DFT results

rev-vdW-DF2//r2SCAN+rVV10 predicts that the reaction O-H* + Hf(NEtMe)4 → O-Hf(NEtMe)3* + HNEtMe (Hf(NEtMe)4 = tetrakis(ethylmethylamido)hafnium) on dried a-SiO₂ with strained, exposed Si sites and 1.4 free OH/nm² (slab cell with a surface area of 1.45 nm²) (remark: not checked against measurements; one patch of a glass that a learned potential made; the path is probably at a poor site; the slab has a lower form) has a reaction energy (from the separated reactants to the adsorbed products) of -2.04 eV, a reaction energy (from the separated reactants to the separated products) of -1.58 eV and a desorption energy of the gaseous product of 0.46 eV.
rev-vdW-DF2//r2SCAN+rVV10 predicts that the reaction SiHCl* → SiCl* + H* (decomposition of an adsorbed fragment; the group's H moves to a surface Ge atom that is bonded to its site) bridging neighbouring atoms of two dimers in one row (Ge and Ge) on Si(001) 2×1 surface with the first layer replaced by Ge, without co-adsorbates (lateral cell area of 2.36 nm²) (remark: not checked against measurements; a state with two lone dangling bonds may have a lower, spin-polarized form; the initial surface has a lower form) has a reaction energy of -0.16 eV.
optB88-vdW//rev-vdW-DF2 gives cyclo[C(CHCH₂)CCCHCH]_ads → cyclo[C(CHCH)CCCHCH]_ads + H_ads at the ruthenium (10-15) surface (remark: not checked against measurements) a reaction energy (each species adsorbed separately) of -0.04 eV.
optB88-vdW//rev-vdW-DF2 gives the reaction CH3CHCH2* → CH3CHCH* + H* on Cu(111) (remark: not checked against measurements) a reaction energy (each species adsorbed separately) of 0.67 eV.
optB88-vdW//rev-vdW-DF2 gives CH₃OH* dissociation to CH₂OH* + H* at the (111) surface of nickel (remark: not checked against measurements) a reaction energy (each species adsorbed separately) of 0.19 eV.
r2SCAN+rVV10//rev-vdW-DF2 gives B–N bond scission of BN* to B* + N* over the Ni/Si termination of NiSi(111) (remark: not checked against measurements) a reaction energy (each species adsorbed separately) of 0.39 eV.
rev-vdW-DF2 on r2SCAN+rVV10 geometries predicts that the reaction Si-C + NH3 → Si-NH2 + H-C of one molecule with one Si-C bond in a-SiCN:H (21 at.% H, Si₄₆N₃₂C₂₆H₂₈) (at one 1.92 Å bond picked for a low transition state, with the attacked Si bonded to 1 H, 1 N and 2 C, and the leaving C to 1 H and 3 Si at angles of 97°, 112° and 133° to the bond) (remark: the same calculation in r2SCAN+rVV10 missed its lab check on reaction energies; the glass is a bond-switching model; this glass's gap and easiest reactions may be those of defects) has a reaction energy (from the free gas and the empty glass, negative if favourable) of -0.23 eV.
r2SCAN+rVV10//rev-vdW-DF2 predicts that *Al(CH₃)₂Cl₂ + *RuCl₃ → *Ru(CH₃)Cl₃ + *Al(CH₃)Cl₂ on Al-terminated RuAl(100) (remark: this method puts whole depositions too far uphill; a bond is so stretched that an adsorbate may be little more than its pieces) has a reaction energy (each species adsorbed separately) of -0.50 eV.
optB88-vdW//r2SCAN+rVV10 gives the reaction Si-H* + PCl3 → Si-PCl2* + HCl on Si(110), with one H on each top Si atom (1.25 nm² cell) (remark: not checked against measurements) a reaction energy (from the separated reactants to the adsorbed products) of -0.32 eV, a reaction energy (from the separated reactants to the separated products) of -0.05 eV and a desorption energy of the gaseous product of 0.27 eV.
r2SCAN+rVV10//rev-vdW-DF2 gives SiBrCl* → SiCl* + Br* on the Si-terminated C54-TiSi₂(111) surface (remark: not checked against measurements) a reaction energy (each species adsorbed separately) of 0.05 eV.
rev-vdW-DF2 on r2SCAN+rVV10 geometries predicts that the reaction Si-H + H2S → Si-SH + H2 of one molecule with one Si-H bond in a-SiCN:H (39 at.% H, Si₃₆N₂₂C₂₈H₅₄) (at one 1.5 Å bond picked for a low product, with the attacked Si bonded to 1 H, 1 N and 2 C, and the leaving H to 1 Si) (remark: the same calculation in r2SCAN+rVV10 missed its lab check on reaction energies; the glass is a bond-switching model) has a reaction energy (from the free gas and the empty glass, with the by-product removed to the gas, negative if favourable) of -0.83 eV.
optB88-vdW//rev-vdW-DF2 gives CH₃NHCH₂CH₂N(CH₃)CH₃_ads → CH₃N(CH₃)CH₂CH₂NCH₃_ads + H_ads on silicon-terminated CoSi₂(111) (remark: not checked against measurements) a reaction energy (each species adsorbed separately) of -0.15 eV.
optB88-vdW//rev-vdW-DF2 predicts that the dissociation of CH₃NH* into CH₃N* and H* on N-terminated ε-TaN(10-11) (remark: not checked against measurements) has a reaction energy (each species adsorbed separately) of -0.74 eV.
RPBE//r2SCAN+rVV10 gives the etch step *IrO2 + *O → IrO3(g) (the Ir is an adatom, and takes O from the terrace) on (111) surface of iridium carrying 3.9 O per nm² on the terrace (A = 1.02 nm² per surface cell) (remark: not checked against measurements; the open-shell product is less sure) a reaction energy (to the separated products) of 1.92 eV and a desorption energy of the gaseous product of 1.12 eV.
RPBE//rev-vdW-DF2 predicts that the reaction Al(acac)(CH3)* → Al(acac)* + CH3* on Mo(111) (acac: acetylacetonate) (remark: this method puts whole depositions too far uphill) has a reaction energy (each species adsorbed separately) of 0.20 eV.
optB88-vdW//rev-vdW-DF2 predicts that the SiHCl₂* ⟶ SiHCl* + Cl* dissociation on the mixed Ru/Si-terminated (110) facet of RuSi (CsCl type) (remark: not checked against measurements) has a reaction energy (each species adsorbed separately) of 0.54 eV.
HSE06-D3(BJ)//r2SCAN+rVV10 gives the reaction O-GaMe2* → O-Ga(CH2)* + CH4 (hydrogen transfer between ligands; following O-H* + GaMe3 → O-GaMe2* + CH4; the grafted Ga is bonded to one O and one OH of the surface) on hydroxylated β-Ga2O3(010), with 5.8 terminal OH and 5.8 bridging OH per nm² (1.37 nm² cell) (remark: not checked against measurements; other bonds change too) a reaction energy (to the separated products) of 0.26 eV, a reaction energy (to the adsorbed products, before desorption) of 0.13 eV and a desorption energy of the gaseous product of 0.13 eV.
optB88-vdW//rev-vdW-DF2 predicts that the reaction cyclo[C(CH2CH3)(O)CHCHCHCH]* → (EtCp)* + O* on Rh(211) (remark: not checked against measurements) has a reaction energy (each species adsorbed separately) of -0.98 eV.
r2SCAN+rVV10 gives the reaction [C5H7O2]* + Mo(PhEt)2 → [C5H7O2]Mo(PhEt)* + PhEt (Mo(PhEt)2 = bis(ethylbenzene)molybdenum) at a full inhibitor layer of acetylacetone (enol) (bound by Hacac + NH2* → C5H7O2* + NH3; 3.4 per nm²) on amorphous Si3N4 with 4.3 NH2 and 4.3 NH per nm² (1.16 nm² cell) (remark: not checked against measurements; its edge-sharing tetrahedra may be unusually reactive; one patch of a glass that a learned potential made; the slab has a lower form) a reaction energy (from the separated reactants to the separated products) of 1.34 eV.
optB88-vdW//rev-vdW-DF2 gives CH₂CC* dissociation to CHCC* + H* at the (110) surface of tungsten (remark: not checked against measurements) a reaction energy (each species adsorbed separately) of -0.18 eV.
r2SCAN on r2SCAN+rVV10 geometries predicts that the reaction Si-O + H2O → Si-OH + H-O of one molecule with one Si-O bond in amorphous organosilica (SiCOH) with a quarter of its siloxane linkages replaced by Si-CH₂-Si (represented by Si₃₂C₁₆O₄₈H₃₂) (at a typical Si–O–Si linkage of 144°, breaking bond 1.63 Å, target Si bonded to 4 O, leaving O to 2 Si) (remark: the same calculation in r2SCAN+rVV10 missed its lab check on reaction energies; the glass is a bond-switching model) has a reaction energy (from the free gas and the empty glass, negative if favourable) of 0.77 eV.
rev-vdW-DF2//r2SCAN+rVV10 predicts that the reaction H* + H* → H2(g) (recombinative desorption) at neighbouring atoms of two dimers in one row (Ge-H and Ge-H) on H-covered Ge(001)-(2×1) with one Ga atom as the other half of the first atom's dimer (no H bonded to Ga, surface unit cell of 2.56 nm²) (remark: not checked against measurements) has a reaction energy (to the separated products) of 1.04 eV, a reaction energy (to the adsorbed products, before desorption) of 0.98 eV and a desorption energy of the gaseous product of 0.06 eV.
r2SCAN+rVV10 gives the reaction GeH3* → GeH2* + H* (decomposition of an adsorbed fragment; the group's H moves to a surface Si atom that is three or more bonds from its site, and its Ge atom bonds to a surface Si atom that is bonded to its site) at the two atoms of one dimer (Si-GeH3 and Si-H) on otherwise clean Si(001)-(2×1) with one C substituent in the nearest equivalent top site unbonded to the site (lateral cell area of 2.36 nm²) (remark: not checked against measurements; a bare dimer is flat rather than buckled in some state) a reaction energy of -0.09 eV and a reaction energy (to the product, at the best site found) of -0.98 eV.
optB88-vdW//rev-vdW-DF2 gives the surface reaction CNH_ads → NH_ads + C_ads at the Al/Ir-terminated (110) surface of IrAl (remark: not checked against measurements) a reaction energy (each species adsorbed separately) of 0.77 eV.